Computed values

compound, space group, case, method, result
Ta2GaC MAX phase, -, "substitutional Li impurity at the Ga site (LiGa), 1 in 8", GGA-PBEsol, density of states within about 0.4 eV of the Fermi level 0.346 states/eV per atom
MnFe2Si, Fm-3m, "Zn substituting for Mn, 25% Zn", WC, density of states within about 0.4 eV of the Fermi level 0.700 states/eV per atom; spin polarisation near the Fermi level 62.01 %; net spin moment of the cell 7.009 μB; largest spin moment on one atom 2.174 μB
LaRhAsO, P4/nmm, "substitutional Pb impurity at the As site (PbAs), 1 in 8", r²SCAN+SOC, density of states within about 0.4 eV of the Fermi level 0.397 states/eV per atom
Hf8CN7, P2/m, "neutral N vacancy (site 4 of 5), 32-atom cell", OFR2, density of states within about 0.4 eV of the Fermi level 0.255 states/eV per atom
Ir2CoNiRh2Al8, Imm2, -, vdW-DF3-opt2, density of states within about 0.4 eV of the Fermi level 0.411 states/eV per atom
Fe3PbGe2, P6/mmm, -, v2-sregTM, density of states within about 0.4 eV of the Fermi level 0.808 states/eV per atom; spin polarisation near the Fermi level -25.21 %; largest spin moment on one atom 1.820 μB
Ta3W2Ru, P4/mmm, "Mn substituting for W, 1 in 8", HSE06, density of states within about 0.4 eV of the Fermi level 0.372 states/eV per atom
SrTi4O8, R-3m, -, HSE06, density of states within about 0.4 eV of the Fermi level 0.284 states/eV per atom
YbNi2Si2, I4/mmm, "substitutional Pt impurity at the Ni site (PtNi), 1 in 10", HSE06, density of states within about 0.4 eV of the Fermi level 0.499 states/eV per atom
Sc4Ru7Ge6, Im-3m, "As substituting for Ge, 1 in 12", r²SCAN, density of states within about 0.4 eV of the Fermi level 0.689 states/eV per atom
TaTiRu4Rh2Al4, I4mm, -, GGA-PBEsol, density of states within about 0.4 eV of the Fermi level 0.351 states/eV per atom; energy of mixing from TiRu2RhAl2 and TaRu2RhAl2 in the P4mm structure -12.00 meV/atom
Ru3Rh4Co7, P3m1, -, r²SCAN, density of states within about 0.4 eV of the Fermi level 1.008 states/eV per atom; spin polarisation near the Fermi level -20.48 %; largest spin moment on one atom 2.046 μB